[r2SCAN] (Ca, Zr)-codoped w-GaN with Ca on 4.17% and Zr on 4.17% of cation sites, fully relaxed, single Ga₄₄Ca₂Zr₂N₄₈ SQS (remark: the same calculation in r2SCAN+rVV10 missed its lab check): optical permittivity perpendicular to c = 5.54, optical permittivity along c = 5.71
[LDA] wurtzite-type Al₀.₆₇Sc₀.₃₃N with gallium substituted on 16.7% of the cation sites, (0001) film, -2% biaxial strain, one Al₂₄Sc₁₆Ga₈N₄₈ SQS (remark: the same calculation in r2SCAN+rVV10 missed its lab check): optical permittivity perpendicular to c = 5.52, optical permittivity along c = 5.77
[r²SCAN+rVV10] P6_3mc AlN, (0001) epitaxial film, in-plane biaxial strain +2% (remark: this method missed its lab check): optical permittivity perpendicular to c = 4.25, optical permittivity along c = 4.40
[r2SCAN] wurtzite GaN with As on 8.33% of the anion sites, stress-free, Ga48N44As4 cell (remark: the same calculation in r2SCAN+rVV10 missed its lab check): optical permittivity perpendicular to c = 6.00, optical permittivity along c = 6.35
[HSE06] (Mg, Hf)-codoped wurtzite AlN (12.5% and 12.5% of cation sites, respectively) with the dopants ordered into continuous columns parallel to c, variable-cell relaxation to zero stress, Al₃₆Mg₆Hf₆N₄₈ supercell (remark: the same calculation in r2SCAN+rVV10 missed its lab check): optical permittivity perpendicular to c = 4.45, optical permittivity along c = 4.66
[HSE06] Sc-doped wurtzite AlN with Sc on 41.7% of cation sites, confined to alternate (0001) planes, variable-cell relaxation to zero stress, Al₂₈Sc₂₀N₄₈ supercell (remark: the same calculation in r2SCAN+rVV10 missed its lab check): optical permittivity perpendicular to c = 4.95, optical permittivity along c = 4.98
[r²SCAN+rVV10] (Mg, Zr)-codoped w-AlN with Mg on 8.33% and Zr on 8.33% of cation sites, (0001) film, +2% biaxial strain, one Al₄₀Mg₄Zr₄N₄₈ SQS (remark: this method missed its lab check): optical permittivity perpendicular to c = 4.62, optical permittivity along c = 4.85
[PBEsol] (Zn, Ta)-codoped w-GaN with Zn on 16.7% and Ta on 8.33% of cation sites, fully relaxed, single Ga₃₆Zn₈Ta₄N₄₈ SQS (remark: the same calculation in r2SCAN+rVV10 missed its lab check): optical permittivity perpendicular to c = 6.36, optical permittivity along c = 6.61